When a Ga atom (bonded to 4 O; 2.92 Å from the defect) at interstitial H (charge -1; as a hydroxyl; nearest metals Ga at 2.2 Å, Ga at 2.2 Å, Zn at 2.4 Å, Ga at 2.9 Å and Ga at 3.1 Å) in amorphous oxide of Ga and Zn in the atomic ratio 2:1 is calculated with DFT (r2SCAN) (remark: such values missed their lab check; a learned potential made the glass; metals trap two of the electrons), the C_Q (e²qQ/h) of ⁷¹Ga is -15.9 MHz and the EFG tensor asymmetry is 0.48.
We ran DFT (r2SCAN) on a Ga atom (bonded to 5 O; 3.03 Å from the defect) at interstitial H (charge -1; as H on metal; nearest metals In at 1.8 Å, Ga at 2.5 Å, Ga at 2.7 Å, Ga at 2.9 Å and Ga at 3.0 Å) in amorphous In-Ga oxide (In:Ga = 1:5) (remark: such values missed their lab check; a learned potential made the glass; usually not the lowest form at this charge) and found that its C_Q (e²qQ/h) of ⁷¹Ga is -17.1 MHz and its EFG tensor asymmetry is 0.76.